Relaxed structures from a DFT study of La on Zr's site next to Sr on Hf's site in HfZrO4 (Pc)

They can include metastable forms and reference structures, such as a clean host or a free molecule. Learned potentials proposed many of the starting structures, and made any amorphous part.

A periodic cell (Hf23LaO96SrZr23, net moment 1 μB), relaxed in HSE06:
144
Lattice="-5.2703 -10.0914 5.0721 -5.2277 5.0457 -10.1443 5.2845 -5.0457 -10.1443" pbc="T T T"
La -0.062 -1.234 -17.765
O -1.488 -5.089 -16.566
O -1.37 0.281 -16.371
O -1.554 -2.461 -16.189
O -2.961 -2.761 -16.036
Hf -2.421 -6.277 -15.174
Sr 0.144 -3.819 -15.188
Hf -2.465 -0.902 -15.079
O -3.867 -5.252 -13.973
O -3.831 -0.088 -13.881
O -1.163 0.243 -13.902
O -1.322 -4.976 -13.835
O -4.449 -2.825 -13.515
O -1.835 -2.162 -13.465
O -4.549 -7.927 -13.4
O -1.871 -7.302 -13.43
O 0.806 -2.81 -13.124
Zr -2.737 -8.903 -12.658
Zr -0.116 -6.236 -12.677
Zr -2.741 -3.877 -12.704
Zr 2.49 -3.858 -12.667
Zr -5.372 -6.251 -12.641
Zr -0.117 -1.157 -12.609
Zr -2.746 1.267 -12.603
O -1.339 -9.885 -11.41
O -3.991 -5.197 -11.427
O 1.232 -5.219 -11.378
O 3.892 -4.851 -11.44
O -1.361 -4.828 -11.362
O -4 -0.191 -11.43
O -1.388 0.205 -11.376
O -3.933 -10.139 -11.31
O -3.322 -7.807 -10.876
O -0.691 -7.232 -10.863
O -3.318 -2.849 -10.893
O -5.937 -2.205 -10.909
O -3.336 2.206 -10.851
O -5.924 -7.178 -10.815
O -0.672 -2.151 -10.805
O 1.988 -2.916 -10.736
Hf -2.413 -11.237 -10.156
Hf 0.21 -8.941 -10.222
Hf 2.758 -6.174 -10.227
Hf -5.07 1.127 -10.192
Hf -5.015 -8.842 -10.102
Hf -2.399 -6.183 -10.131
Hf -5.047 -3.875 -10.145
Hf 0.191 -3.851 -10.129
Hf -2.436 -1.185 -10.144
O -1.142 -9.849 -8.851
O -3.802 -5.233 -8.887
O 1.383 -5.238 -8.855
O -6.435 -4.858 -8.89
O 3.93 -4.778 -8.948
O -3.839 -0.301 -8.937
O -6.46 0.13 -8.925
O -1.194 0.182 -8.875
O -3.801 -10.266 -8.836
O -1.199 -4.82 -8.848
O 3.002 -7.353 -8.541
O -1.893 -12.261 -8.367
O 0.826 -7.887 -8.361
O -7.154 -2.22 -8.4
O -4.567 1.909 -8.389
O -4.494 -7.89 -8.304
O -7.16 -7.186 -8.322
O -1.834 -7.216 -8.319
O -4.542 -2.922 -8.311
O 0.713 -2.871 -8.288
O -1.913 -2.174 -8.319
Zr 2.516 -9.119 -7.678
Zr -0.168 -11.294 -7.603
Zr -2.75 -8.904 -7.585
Zr -5.386 -6.195 -7.616
Zr -0.146 -6.144 -7.591
Zr -8.028 -3.858 -7.621
Zr -2.771 -3.851 -7.585
Zr 2.474 -3.845 -7.611
Zr -5.365 -1.211 -7.593
Zr -0.156 -1.166 -7.6
Zr -2.789 1.129 -7.636
O 1.147 -10.133 -6.358
O -3.882 -0.325 -6.414
O -4.021 -10.266 -6.29
O -1.447 -9.935 -6.304
O -4.001 -5.259 -6.34
O -9.278 -5.227 -6.343
O 1.235 -5.195 -6.285
O -6.638 -4.851 -6.346
O -1.371 -4.877 -6.328
O -1.362 0.228 -6.322
O -3.346 2.416 -6.035
O -0.71 -12.259 -5.775
O -3.295 -7.913 -5.77
O -0.585 -7.267 -5.824
O -5.949 -7.241 -5.829
O -8.637 -2.82 -5.849
O -5.943 -2.234 -5.774
O -0.714 -2.162 -5.797
O -3.289 -2.92 -5.743
O 1.923 -2.847 -5.744
Hf 0.17 -13.96 -5.081
Hf -5.077 -8.908 -5.058
Hf -7.66 -6.201 -5.082
Hf -2.42 -6.227 -5.069
Hf -5.05 -3.891 -5.068
Hf -2.462 -1.153 -5.072
Hf -2.478 -11.294 -5.034
Hf 0.06 -8.997 -5.001
Hf 0.163 -3.796 -5.039
O -8.991 -5.126 -3.875
O -3.845 -10.28 -3.787
O -1.23 -9.926 -3.781
O -3.792 -5.27 -3.82
O -6.409 -4.902 -3.81
O -1.179 -4.889 -3.819
O -1.2 0.182 -3.818
O -3.777 -0.263 -3.706
O -4.541 -7.927 -3.267
O -1.878 -7.27 -3.301
O -7.171 -7.244 -3.322
O -4.562 -2.905 -3.268
O -1.885 -2.206 -3.262
O -1.943 -12.222 -3.182
O 0.705 -2.833 -3.235
Zr -2.788 -3.863 -2.567
Zr -2.798 -8.926 -2.522
Zr -5.412 -6.258 -2.545
Zr -0.148 -6.234 -2.542
Zr -0.164 -1.154 -2.526
O -4.03 -10.284 -1.257
O -1.4 -9.887 -1.261
O -4.022 -5.25 -1.291
O -1.413 -4.882 -1.295
O -3.399 -2.843 -0.818
O -3.355 -7.92 -0.747
O -5.954 -7.205 -0.713
O -0.738 -2.166 -0.659
Hf -2.46 -11.242 0.002
Hf -5.101 -8.917 -0.003
Hf -2.445 -6.262 -0.041
O -3.868 -5.294 1.22
O -3.842 -10.259 1.26
O -4.578 -7.919 1.809

A periodic cell (Hf23LaO96SrZr23, charge -1), relaxed in HSE06:
144
Lattice="-5.2703 -10.0914 5.0721 -5.2277 5.0457 -10.1443 5.2845 -5.0457 -10.1443" pbc="T T T"
La -0.035 -1.249 -17.749
O -1.504 -5.05 -16.611
O -1.363 0.283 -16.366
O -2.974 -2.727 -16.063
O -1.553 -2.453 -16.143
Hf -2.429 -6.236 -15.213
Sr 0.152 -3.825 -15.194
Hf -2.469 -0.889 -15.078
O -3.867 -5.249 -13.966
O -3.843 -0.092 -13.881
O -1.173 0.249 -13.896
O -1.331 -4.961 -13.848
O -4.454 -2.828 -13.512
O -4.546 -7.921 -13.393
O -1.877 -7.286 -13.443
O -1.851 -2.15 -13.445
O 0.797 -2.823 -13.114
Zr -2.724 -8.885 -12.652
Zr -0.125 -6.224 -12.677
Zr -2.748 -3.874 -12.703
Zr 2.492 -3.873 -12.651
Zr -5.372 -6.25 -12.638
Zr -0.121 -1.165 -12.602
Zr -2.752 1.268 -12.607
O -1.341 -9.884 -11.405
O -3.999 -5.187 -11.42
O 1.236 -5.235 -11.367
O 3.902 -4.859 -11.429
O -1.365 -4.824 -11.368
O -4.007 -0.183 -11.429
O -1.39 0.202 -11.371
O -3.915 -10.122 -11.288
O -3.332 -7.792 -10.874
O -0.701 -7.228 -10.864
O -3.321 -2.846 -10.888
O -5.94 -2.207 -10.913
O -3.323 2.213 -10.867
O -5.927 -7.176 -10.81
O -0.665 -2.164 -10.795
O 1.995 -2.921 -10.729
Hf 0.201 -8.915 -10.164
Hf 2.811 -6.214 -10.179
Hf -5.074 1.135 -10.196
Hf -2.414 -11.235 -10.147
Hf -5.017 -8.842 -10.098
Hf -2.405 -6.176 -10.126
Hf -5.053 -3.866 -10.135
Hf 0.202 -3.875 -10.123
Hf -2.432 -1.19 -10.142
O -6.445 0.114 -8.95
O -1.181 -9.887 -8.855
O -3.804 -5.226 -8.882
O -6.435 -4.863 -8.887
O -1.175 -4.854 -8.851
O 3.96 -4.758 -8.938
O -3.828 -0.31 -8.935
O -1.185 0.174 -8.872
O -3.822 -10.278 -8.824
O 1.416 -5.267 -8.843
O 3.272 -7.362 -8.574
O -1.896 -12.278 -8.355
O -7.148 -2.231 -8.407
O -4.501 1.926 -8.431
O 0.702 -7.951 -8.34
O -4.516 -7.899 -8.296
O -7.164 -7.182 -8.319
O -1.904 -7.21 -8.312
O -4.54 -2.92 -8.305
O 0.722 -2.882 -8.292
O -1.904 -2.189 -8.322
Zr 2.513 -8.998 -7.748
Zr -0.158 -11.28 -7.597
Zr -2.76 -8.909 -7.584
Zr -5.386 -6.194 -7.613
Zr -0.119 -6.244 -7.615
Zr -8.029 -3.855 -7.619
Zr -2.757 -3.865 -7.581
Zr 2.483 -3.86 -7.614
Zr -5.375 -1.197 -7.604
Zr -0.148 -1.178 -7.601
Zr -2.775 1.129 -7.641
O -3.879 -0.32 -6.419
O -4.025 -10.271 -6.28
O 1.157 -10.134 -6.347
O -1.447 -9.933 -6.303
O -4.006 -5.255 -6.334
O -9.273 -5.225 -6.343
O 1.234 -5.205 -6.292
O -1.376 -4.887 -6.329
O -6.635 -4.842 -6.341
O -1.354 0.222 -6.32
O -3.352 2.42 -6.047
O -8.63 -2.811 -5.853
O -0.704 -12.254 -5.767
O -3.298 -7.915 -5.763
O -0.592 -7.264 -5.797
O -5.944 -7.237 -5.828
O 1.924 -2.853 -5.752
O -5.943 -2.207 -5.774
O -0.716 -2.171 -5.809
O -3.292 -2.917 -5.746
Hf 0.179 -13.958 -5.078
Hf -5.075 -8.904 -5.052
Hf -7.656 -6.199 -5.078
Hf -2.42 -6.221 -5.071
Hf -5.052 -3.873 -5.065
Hf 0.156 -3.815 -5.06
Hf -2.462 -1.154 -5.076
Hf -2.475 -11.298 -5.029
Hf 0.066 -9.003 -5.009
O -8.975 -5.114 -3.87
O -3.841 -10.28 -3.782
O -1.228 -9.924 -3.78
O -3.79 -5.257 -3.814
O -6.399 -4.893 -3.806
O -1.182 -4.887 -3.82
O -1.202 0.181 -3.819
O -3.78 -0.265 -3.708
O -4.54 -7.922 -3.262
O -1.886 -7.265 -3.293
O -7.152 -7.243 -3.327
O -4.563 -2.894 -3.259
O 0.714 -2.829 -3.266
O -1.89 -2.211 -3.284
O -1.944 -12.22 -3.177
Zr -2.791 -3.856 -2.553
Zr -2.798 -8.922 -2.519
Zr -5.405 -6.24 -2.532
Zr -0.155 -6.234 -2.544
Zr -0.161 -1.161 -2.538
O -4.031 -10.288 -1.256
O -1.406 -9.889 -1.256
O -4.027 -5.244 -1.275
O -1.421 -4.891 -1.305
O -3.386 -2.856 -0.783
O -0.715 -2.191 -0.758
O -3.359 -7.921 -0.745
O -5.96 -7.21 -0.712
Hf -2.464 -11.248 0.002
Hf -5.102 -8.915 -0.001
Hf -2.453 -6.253 -0.038
O -3.856 -5.288 1.227
O -3.838 -10.25 1.256
O -4.579 -7.913 1.81

A periodic cell (Hf23LaO96SrZr23, charge -3), relaxed in HSE06:
144
Lattice="-5.2703 -10.0914 5.0721 -5.2277 5.0457 -10.1443 5.2845 -5.0457 -10.1443" pbc="T T T"
Zr -0.115 -1.179 -17.702
O -1.341 -4.881 -16.488
O -1.356 0.205 -16.419
O -3.276 -2.91 -15.839
O -0.609 -2.126 -15.775
Hf -2.414 -6.225 -15.214
Hf 0.229 -3.863 -15.166
Hf -2.4 -1.19 -15.19
O -1.264 -4.766 -13.998
O -3.823 -5.265 -13.941
O -3.792 -0.193 -13.93
O -1.171 0.205 -13.924
O -1.992 -7.317 -13.508
O -4.551 -7.927 -13.381
O -4.53 -2.892 -13.372
O 0.741 -2.833 -13.395
O -1.926 -2.127 -13.323
Zr -2.787 -8.928 -12.693
Zr -5.38 -6.243 -12.669
Zr -2.738 -3.885 -12.672
Zr -0.121 -1.174 -12.676
Zr -2.745 1.178 -12.68
La -0.013 -6.359 -12.596
Zr 2.538 -3.841 -12.609
O 4.041 -4.724 -11.478
O -3.994 -10.272 -11.388
O -1.361 -9.896 -11.416
O -4.036 -5.219 -11.407
O 1.246 -4.944 -11.375
O -4.001 -0.194 -11.413
O -1.369 0.211 -11.398
O -1.475 -4.817 -11.311
O -3.351 -7.891 -10.879
O -5.958 -2.194 -10.874
O -0.691 -2.138 -10.855
O -5.947 -7.219 -10.828
O -3.339 -2.84 -10.839
O 1.942 -2.732 -10.84
O -3.244 2.139 -10.842
O -0.794 -7.28 -10.54
Hf -5.066 -3.868 -10.156
Hf -2.427 -1.167 -10.157
Hf -5.04 1.161 -10.161
Hf -2.426 -11.264 -10.138
Hf 0.208 -8.979 -10.131
Hf -5.057 -8.918 -10.138
Sr 2.754 -6.32 -10.09
Hf -2.464 -6.214 -10.094
Hf 0.183 -3.809 -10.092
O -3.81 -10.26 -8.879
O -3.859 -5.222 -8.883
O -6.448 -4.856 -8.89
O -1.234 -4.832 -8.852
O -3.812 -0.203 -8.873
O -6.451 0.196 -8.895
O -1.198 0.2 -8.882
O -1.205 -9.9 -8.843
O 4.13 -4.791 -8.766
O 1.297 -5.097 -8.741
O 0.792 -7.89 -8.366
O -1.902 -2.164 -8.362
O -4.532 2.183 -8.363
O -1.904 -12.241 -8.329
O -4.536 -7.916 -8.33
O -7.159 -7.213 -8.325
O -4.555 -2.876 -8.346
O 0.742 -2.771 -8.318
O -7.171 -2.167 -8.337
O -1.969 -7.156 -8.177
O 3.411 -7.255 -7.972
Zr -0.148 -11.285 -7.578
Zr -2.769 -8.909 -7.584
Zr -5.402 -6.227 -7.633
Zr -0.13 -6.199 -7.62
Zr -8.033 -3.857 -7.607
Zr -2.76 -3.856 -7.637
Zr 2.501 -3.87 -7.591
Zr -5.394 -1.176 -7.608
Zr -0.149 -1.15 -7.605
Zr -2.792 1.187 -7.611
Zr 2.491 -8.933 -7.548
O -3.976 -5.265 -6.384
O -6.645 -4.882 -6.375
O 1.236 -10.277 -6.326
O -4.029 -10.239 -6.338
O -1.383 -9.881 -6.314
O -9.219 -5.272 -6.327
O 1.259 -5.262 -6.279
O -1.362 -4.841 -6.337
O -4.032 -0.178 -6.34
O -1.408 0.197 -6.341
O -3.319 -2.844 -5.904
O -5.922 -7.211 -5.784
O -0.653 -7.235 -5.767
O -8.617 -2.856 -5.83
O 1.939 -2.866 -5.781
O -5.972 -2.214 -5.826
O -0.687 -2.184 -5.808
O -3.333 2.219 -5.829
O -0.68 -12.227 -5.743
O -3.318 -7.931 -5.742
Hf -5.051 -3.926 -5.175
Hf 0.171 -13.991 -5.074
Hf -5.078 -8.912 -5.064
Hf -7.693 -6.227 -5.083
Hf -2.401 -6.246 -5.112
Hf 0.207 -3.87 -5.071
Hf -2.428 -1.183 -5.078
Hf -2.431 -11.227 -5.036
Hf 0.195 -8.925 -5.038
O -3.827 -5.383 -3.86
O -3.699 -0.06 -3.862
O -3.825 -10.244 -3.804
O -1.191 -9.886 -3.774
O -9.075 -5.238 -3.814
O -6.44 -4.889 -3.846
O -1.174 -4.897 -3.831
O -1.154 0.15 -3.841
O -4.404 -3.039 -3.543
O -7.184 -7.225 -3.26
O -1.916 -7.235 -3.263
O 0.752 -2.864 -3.304
O -1.909 -2.204 -3.302
O -1.937 -12.231 -3.223
O -4.579 -7.963 -3.208
Zr -5.412 -6.244 -2.563
Zr -2.809 -3.947 -2.614
Zr -2.779 -8.904 -2.519
Zr -0.148 -6.237 -2.535
Zr -0.153 -1.187 -2.529
O -4.041 -10.289 -1.253
O -1.422 -9.912 -1.253
O -4.012 -5.372 -1.283
O -1.414 -4.894 -1.274
O -3.645 -2.949 -1.06
O -0.597 -2.3 -0.859
O -3.323 -7.95 -0.684
O -5.98 -7.231 -0.702
Hf -2.465 -11.262 0.004
Hf -5.092 -8.92 0.004
Hf -2.46 -6.231 -0.012
O -3.823 -10.26 1.269
O -3.853 -5.239 1.26
O -4.577 -7.91 1.806

A periodic cell (Hf23LaO96SrZr23, net moment 1 μB), relaxed in DD-r2SCAN (20.5% exact exchange):
144
Lattice="-5.2573 -10.0683 5.0593 -5.2122 5.0342 -10.1186 5.2723 -5.0342 -10.1186" pbc="T T T"
La -0.062 -1.24 -17.722
O -1.478 -5.074 -16.522
O -1.358 0.277 -16.327
O -1.583 -2.469 -16.147
O -2.992 -2.761 -15.971
Sr 0.142 -3.801 -15.155
Hf -2.416 -6.26 -15.138
Hf -2.459 -0.897 -15.041
O -3.859 -5.246 -13.936
O -1.17 0.253 -13.866
O -1.322 -4.957 -13.807
O -3.828 -0.096 -13.85
O -4.444 -2.829 -13.465
O -4.545 -7.92 -13.355
O -1.876 -7.272 -13.384
O -1.831 -2.15 -13.431
O 0.791 -2.82 -13.072
Zr -2.731 -3.869 -12.67
Zr -2.729 -8.885 -12.628
Zr -5.355 -6.235 -12.608
Zr -0.115 -6.218 -12.648
Zr 2.487 -3.852 -12.634
Zr -0.114 -1.151 -12.575
Zr -2.738 1.262 -12.569
O -1.328 -9.86 -11.382
O -3.972 -5.19 -11.395
O 1.237 -5.21 -11.351
O 3.891 -4.837 -11.408
O -3.98 -0.194 -11.4
O -3.917 -10.119 -11.282
O -1.349 -4.815 -11.335
O -1.375 0.207 -11.346
O -3.305 -2.847 -10.851
O -5.918 -2.195 -10.867
O -3.31 -7.795 -10.833
O -5.905 -7.159 -10.773
O -0.685 -7.212 -10.822
O -0.666 -2.141 -10.764
O -3.323 2.193 -10.802
O 1.989 -2.911 -10.694
Hf 0.21 -8.923 -10.199
Hf 2.751 -6.161 -10.198
Hf -5.058 1.12 -10.162
Hf -2.405 -11.208 -10.128
Hf -5.002 -8.826 -10.076
Hf -2.393 -6.168 -10.106
Hf -5.033 -3.868 -10.118
Hf 0.193 -3.844 -10.107
Hf -2.429 -1.18 -10.118
O -3.799 -5.228 -8.866
O -6.425 -4.841 -8.871
O 3.914 -4.761 -8.926
O -3.834 -0.31 -8.917
O -6.452 0.132 -8.907
O -1.195 0.187 -8.856
O -3.8 -10.252 -8.815
O -1.144 -9.817 -8.831
O 1.372 -5.229 -8.838
O -1.202 -4.801 -8.83
O 2.977 -7.322 -8.506
O -7.142 -2.206 -8.368
O -1.898 -12.221 -8.334
O -4.491 -7.884 -8.272
O 0.81 -7.877 -8.332
O -7.152 -7.157 -8.286
O -1.839 -7.188 -8.286
O -4.539 -2.926 -8.278
O 0.703 -2.875 -8.256
O -1.915 -2.159 -8.285
O -4.575 1.877 -8.342
Zr 2.511 -9.093 -7.653
Zr -0.165 -11.267 -7.583
Zr -2.741 -8.884 -7.565
Zr -5.37 -6.18 -7.597
Zr -0.146 -6.123 -7.572
Zr -8.005 -3.852 -7.601
Zr -2.763 -3.842 -7.565
Zr 2.47 -3.836 -7.592
Zr -5.351 -1.206 -7.573
Zr -0.153 -1.163 -7.581
Zr -2.778 1.124 -7.615
O -3.866 -0.328 -6.395
O -4 -10.247 -6.273
O 1.154 -10.126 -6.336
O -1.432 -9.907 -6.289
O -3.982 -5.251 -6.323
O -9.245 -5.221 -6.327
O 1.238 -5.183 -6.271
O -1.36 -4.858 -6.31
O -6.612 -4.836 -6.329
O -1.352 0.231 -6.306
O -3.329 2.408 -6.009
O -5.929 -7.221 -5.8
O -0.584 -7.245 -5.796
O -8.611 -2.821 -5.822
O -0.707 -2.151 -5.767
O -0.705 -12.228 -5.747
O -3.283 -7.899 -5.741
O -3.277 -2.918 -5.711
O 1.923 -2.846 -5.712
O -5.926 -2.225 -5.745
Hf 0.169 -13.932 -5.068
Hf -7.641 -6.185 -5.071
Hf -2.415 -6.211 -5.056
Hf -5.038 -3.885 -5.054
Hf -2.457 -1.149 -5.056
Hf -2.469 -11.264 -5.021
Hf 0.07 -8.975 -4.992
Hf -5.063 -8.89 -5.044
Hf 0.161 -3.79 -5.026
O -8.974 -5.12 -3.869
O -3.84 -10.263 -3.78
O -1.229 -9.893 -3.777
O -3.793 -5.267 -3.812
O -6.401 -4.883 -3.802
O -1.186 -4.87 -3.811
O -1.204 0.19 -3.81
O -3.775 -0.267 -3.703
O -7.166 -7.217 -3.302
O -1.884 -7.241 -3.28
O -1.946 -12.181 -3.162
O -4.54 -7.921 -3.246
O -4.559 -2.909 -3.248
O 0.693 -2.84 -3.211
O -1.889 -2.189 -3.239
Zr -2.781 -3.858 -2.561
Zr -2.789 -8.906 -2.515
Zr -5.399 -6.242 -2.539
Zr -0.15 -6.218 -2.533
Zr -0.162 -1.15 -2.52
O -4.012 -10.265 -1.254
O -1.388 -9.862 -1.258
O -4.004 -5.243 -1.287
O -1.404 -4.866 -1.29
O -3.387 -2.842 -0.805
O -3.343 -7.908 -0.731
O -5.934 -7.184 -0.696
O -0.73 -2.157 -0.635
Hf -2.455 -11.214 0.003
Hf -5.089 -8.899 -0.003
Hf -2.442 -6.244 -0.039
O -3.865 -5.282 1.217
O -3.842 -10.245 1.254
O -4.575 -7.912 1.815

A periodic cell (Hf23LaO96SrZr23, charge -1), relaxed in DD-r2SCAN (20.5% exact exchange):
144
Lattice="-5.2573 -10.0683 5.0593 -5.2122 5.0342 -10.1186 5.2723 -5.0342 -10.1186" pbc="T T T"
La -0.028 -1.251 -17.705
O -1.493 -5.037 -16.568
O -1.347 0.279 -16.324
O -1.584 -2.463 -16.106
O -3.008 -2.725 -16.001
Hf -2.42 -6.22 -15.176
Sr 0.15 -3.806 -15.164
Hf -2.46 -0.884 -15.042
O -3.856 -5.243 -13.932
O -3.838 -0.1 -13.852
O -1.176 0.259 -13.862
O -1.327 -4.942 -13.821
O -4.446 -2.832 -13.463
O -1.876 -7.256 -13.398
O -1.843 -2.138 -13.415
O -4.537 -7.912 -13.35
O 0.786 -2.831 -13.066
Zr -2.734 -3.865 -12.67
Zr -2.712 -8.867 -12.622
Zr -5.352 -6.232 -12.608
Zr -0.119 -6.206 -12.65
Zr 2.492 -3.865 -12.62
Zr -0.115 -1.16 -12.57
Zr -2.741 1.264 -12.575
O -1.326 -9.859 -11.377
O -3.976 -5.18 -11.39
O 3.904 -4.843 -11.401
O -3.984 -0.187 -11.401
O -3.895 -10.1 -11.261
O 1.245 -5.225 -11.342
O -1.349 -4.81 -11.343
O -1.373 0.204 -11.343
O -5.917 -2.197 -10.872
O -3.316 -7.778 -10.832
O -5.905 -7.157 -10.771
O -0.692 -7.206 -10.824
O -3.304 -2.844 -10.848
O -0.656 -2.154 -10.757
O -3.307 2.2 -10.819
O 1.998 -2.916 -10.689
Hf 2.807 -6.198 -10.156
Hf -5.059 1.128 -10.169
Hf -2.402 -11.206 -10.121
Hf 0.204 -8.895 -10.139
Hf -5.001 -8.824 -10.074
Hf -2.394 -6.159 -10.102
Hf -5.036 -3.858 -10.11
Hf 0.207 -3.867 -10.101
Hf -2.421 -1.185 -10.117
O -3.797 -5.221 -8.864
O -6.421 -4.845 -8.869
O 3.948 -4.741 -8.919
O -3.821 -0.319 -8.918
O -6.435 0.12 -8.932
O -1.184 0.179 -8.854
O -3.819 -10.264 -8.806
O -1.183 -9.857 -8.838
O 1.41 -5.259 -8.828
O -1.175 -4.835 -8.834
O 3.251 -7.332 -8.544
O -7.133 -2.217 -8.378
O -4.51 1.894 -8.386
O -1.898 -12.238 -8.324
O -4.509 -7.893 -8.265
O 0.692 -7.943 -8.31
O -7.152 -7.152 -8.285
O -1.905 -7.18 -8.28
O -4.533 -2.923 -8.273
O 0.717 -2.885 -8.262
O -1.902 -2.173 -8.292
Zr 2.507 -8.972 -7.723
Zr -0.152 -11.252 -7.579
Zr -2.748 -8.889 -7.566
Zr -5.367 -6.178 -7.595
Zr -0.114 -6.227 -7.596
Zr -2.745 -3.856 -7.564
Zr 2.481 -3.851 -7.597
Zr -8.003 -3.849 -7.601
Zr -5.36 -1.192 -7.586
Zr -0.142 -1.174 -7.584
Zr -2.762 1.124 -7.623
O -3.861 -0.322 -6.403
O -4.001 -10.25 -6.266
O 1.166 -10.126 -6.327
O -1.429 -9.904 -6.29
O -9.235 -5.22 -6.328
O -3.984 -5.247 -6.318
O 1.241 -5.191 -6.281
O -1.361 -4.87 -6.313
O -6.605 -4.827 -6.326
O -1.341 0.225 -6.307
O -3.334 2.413 -6.023
O -5.921 -7.217 -5.801
O -0.588 -7.24 -5.768
O -8.6 -2.812 -5.828
O -0.706 -2.16 -5.78
O -0.695 -12.222 -5.741
O -3.283 -7.901 -5.736
O -3.275 -2.914 -5.717
O 1.927 -2.852 -5.723
O -5.923 -2.199 -5.748
Hf 0.182 -13.928 -5.066
Hf -7.633 -6.181 -5.069
Hf -2.412 -6.204 -5.06
Hf -5.037 -3.866 -5.054
Hf -2.454 -1.149 -5.062
Hf -2.462 -11.267 -5.019
Hf 0.078 -8.98 -5.002
Hf -5.058 -8.885 -5.04
Hf 0.157 -3.809 -5.049
O -8.954 -5.108 -3.865
O -3.833 -10.261 -3.778
O -1.223 -9.891 -3.778
O -3.788 -5.253 -3.808
O -6.388 -4.874 -3.8
O -1.186 -4.866 -3.814
O -1.204 0.189 -3.813
O -3.775 -0.267 -3.707
O -7.145 -7.216 -3.309
O -1.889 -7.235 -3.274
O -1.891 -2.193 -3.262
O -1.943 -12.179 -3.159
O -4.536 -7.915 -3.243
O -4.557 -2.896 -3.243
O 0.706 -2.835 -3.245
Zr -2.786 -8.902 -2.514
Zr -5.389 -6.224 -2.528
Zr -0.153 -6.218 -2.538
Zr -2.781 -3.849 -2.549
Zr -0.156 -1.156 -2.533
O -4.01 -10.268 -1.254
O -1.391 -9.862 -1.255
O -4.007 -5.236 -1.272
O -1.408 -4.874 -1.301
O -3.372 -2.852 -0.772
O -3.344 -7.907 -0.731
O -5.938 -7.189 -0.697
O -0.704 -2.18 -0.738
Hf -2.455 -11.22 0.001
Hf -5.086 -8.896 -0.003
Hf -2.446 -6.235 -0.038
O -3.834 -10.235 1.249
O -3.851 -5.28 1.223
O -4.572 -7.905 1.814
